DFT results

* 4H-silicon carbide, Pd_Si center, 4H phase, defect on the Si h site, charge state +2, without free-carrier scattering, orientationally averaged: PBEsol (partly with r2SCAN force constants) + T-matrix and Boltzmann transport (remark: the same calculation in r2SCAN missed its lab check on dopants that give free carriers; the defect's scattering is probably a little low; rough, as it's largely extrapolated to long waves; from a small supercell, whose images affect the defect strongly) lattice thermal conductivity (LTC) with 1 × 10^21 defects/cm^3 at T = 300 K 51.7 W/m·K
* w-aluminum nitride, Fe_i center, charge state +3, 1 unpaired electron, free-carrier scattering neglected, defect concentration 1 × 10²⁰ cm⁻³: PBEsol (partly with r2SCAN force constants) + T-matrix and Boltzmann transport (remark: the same calculation in r2SCAN missed its lab check on dopants that give free carriers; the defect's scattering is probably a little low; leaves out scattering by the defect's spin or reorientation) in-plane (⊥ c) lattice thermal conductivity at 300 K 140 W/m·K, lattice thermal conductivity along the c axis at 300 K 128 W/m·K
* indium gallium zinc oxide [R3m], vacancy on the In sublattice, ordered host, 1×10²⁰ defects per cm³ in charge state -3, excluding free-carrier scattering: PBEsol (partly with r2SCAN force constants) + T-matrix and Boltzmann transport (remark: the same calculation in r2SCAN missed its lab check on dopants that give free carriers; the defect's scattering is probably a little low; the real, disordered material conducts heat much less well; a lower structure may have been missed; this charge state may not be the stable one) lattice thermal conductivity along the c axis at 300 K 12.6 W/m·K
* α-gallium(III) oxide, Ni_i center, defect conc. 1E20/cm3, q = +2, 2 unpaired e⁻, directional avg., excl. free-carrier scattering: r2SCAN + T-matrix and Boltzmann transport (remark: this method missed its lab check on dopants that give free carriers; the defect's scattering is probably a little low; leaves out scattering by the defect's spin or reorientation) κ_L (300 K, massless defect, IFC perturbation only) 13.5 W/m·K